Cu3TiTe3I in R3m, temperature: 300 | Boltzmann equation in PET-MAD, on a structure that the potential relaxed and DFT didn't | mean lattice thermal conductivity at 300 K by the Boltzmann equation in a learned potential: 3.31 W/(m K) | lattice thermal conductivity in its best direction at 300 K by the Boltzmann equation in a learned potential: 3.80 W/(m K) | lattice thermal conductivity in its worst direction at 300 K by the Boltzmann equation in a learned potential: 3.07 W/(m K) | ratio of the best direction's lattice thermal conductivity to the worst's at 300 K by the Boltzmann equation in a learned potential: 1.24 | mean lattice thermal conductivity with one isotope of each element at 300 K by the Boltzmann equation in a learned potential: 3.35 W/(m K) | mean width of the phonons, as a share of their frequency, at 300 K by the Boltzmann equation in a learned potential: 2.27 %
Fe$_8$Co$_3$Ni in P$\bar{3}$m1, No. 164, (11$\bar{2}$0) surface plane | DFT-r2SCAN | surface energy: 2.55 J/m2
Tl$_4$In$_8$SnSi$_2$Te$_{19}$ in C2, No. 5 | r2SCAN+rVV10 | net moment: 0.00 μB/atom
Ba4CaTiNb2O12 in P63mc | DFT-r2SCAN | net moment: 0.00 μB/atom
LiCaBiN2 in Pmmm | DFT-r2SCAN | density: 4.64 g/cm³ | energy above competing phases: 130 meV/atom | cohesive energy: 3.56 eV/atom | states at Fermi level: 0.38 per eV per atom
orthorhombic indium(II) sulfide | r2SCAN+rVV10 | bulk modulus: 35 GPa
Ba$_3$LaZr$_2$Ti$_2$N$_8$ in Cm, No. 8 | r2SCAN+rVV10, from the optical spectrum | plasma energy of the free electrons: 2.21 eV
AgAuSiSe3 in Cc | DFT-r2SCAN | density: 6.32 g/cm³ | energy above competing phases: 25 meV/atom | cohesive energy: 3.40 eV/atom
CaSn(OH)$_2$S$_2$ in P$\bar{3}$m1, No. 164, (10$\bar{1}$4) surface plane | r2SCAN+rVV10 | surface energy: 0.45 J/m2
BeGeF$_6$ in R$\bar{3}$, No. 148 | DFT-r2SCAN | net moment: 0.00 μB/atom
K$_6$Hf$_2$TiTe$_6$Cl$_3$ in P$\bar{3}$1m, No. 162 | r2SCAN+rVV10 | shear modulus: 19 GPa | Young's modulus: 47 GPa
CdIn$_2$PbP$_4$ in I$\bar{4}$, No. 82 | r2SCAN+rVV10 | net moment: 0.00 μB/atom
InAl$_2$Sb$_3$ in Imm2, No. 44 | DFT-HSE06 | calculated least direct gap: 1.60 eV | calculated band gap with spin-orbit coupling: 1.36 eV
NiCu$_3$ in Pm$\bar{3}$m, No. 221 | DFT-r2SCAN | energy of formation: 0.03 eV/atom
ordered CaSn$_{0.5}$Ge$_{0.5}$Te$_2$ in Cm, No. 8 | DFT-r2SCAN | net moment: 0.00 μB/atom
La$_3$Ti$_2$Ge$_2$Si$_2$N$_{11}$ in P4$_2$bc, No. 106 | DFT-r2SCAN | shear modulus: 65 GPa | Young's modulus: 164 GPa
CuZnTiO4 in Imma | r2SCAN+U, with HSE06's ε∞ | static permittivity: 53.4
Ba$_6$IrPtBi in P312, No. 149 | r2SCAN+rVV10 | volume: 46.2 Å³/atom
Cs$_2$AuPO$_4$ in C2/m, No. 12 | DFT-r2SCAN | density: 4.60 g/cm³ | cohesive energy: 4.37 eV/atom
AlTa$_2$O$_6$ in P4$_2$/mnm, No. 136 | DFT-r2SCAN | density: 8.37 g/cm³ | energy above competing phases: 33 meV/atom | cohesive energy: 7.10 eV/atom
CsZnBi in P6$_3$/mmc, No. 194 | r2SCAN+rVV10 | bulk modulus: 24 GPa
HfZrAlSi in Amm2, No. 38, (100) surface plane | DFT-PBEsol | surface energy: 2.08 J/m2
Sr2EuNb4O8Te in P21/m | DFT-r2SCAN | volume: 15.6 Å³/atom
ordered Mg$_{2.75}$Hg$_{0.25}$As$_2$ in I4$_1$, No. 80 | r2SCAN+rVV10 | net moment: 0.00 μB/atom
Tl$_2$HgS$_2$ in P$\bar{1}$, No. 2 | r2SCAN+rVV10 | net moment: 0.00 μB/atom
Mg5Hg2Ga in I4/mcm | DFT-r2SCAN | width of the hyperbolic range of photon energy: 0.00 eV | chroma C*: 1 | lightness L*: 93 | redness a*: 0.00 | yellowness b*: 1 | least plasma energy over polarisations: 5.29 eV
ordered Ba$_{0.25}$Sr$_{1.75}$GaNbO$_6$ in P$\bar{4}$3m, No. 215 | PBE0 | electronic permittivity: 4.17 | lowest optical vibration at Γ: -66 cm⁻¹ | highest vibration at Γ, with the longitudinal shift: 859 cm⁻¹
BaAcScZrO6 in P1 | DFT-r2SCAN | electronic permittivity: 4.50 | lowest optical vibration at Γ: 80 cm⁻¹ | highest vibration at Γ, with the longitudinal shift: 740 cm⁻¹ | mean frequency of the polar vibrations: 144 cm⁻¹
ordered Hg$_{0.25}$Zn$_{0.75}$Te in Pmn2$_1$, No. 31, (120) surface plane | r2SCAN+rVV10 | surface energy: 0.33 J/m2
Ba$_2$OTe in P4/nmm, No. 129 | r2SCAN+rVV10 | net moment: 0.00 μB/atom
ScMnCo$_2$ in Fm$\bar{3}$m, No. 225 | DFT-r2SCAN | shear modulus: 72 GPa | Young's modulus: 186 GPa
ThGe$_4$S$_6$ in P$\bar{1}$, No. 2, (100) surface plane | r2SCAN+rVV10 | surface energy: 0.15 J/m2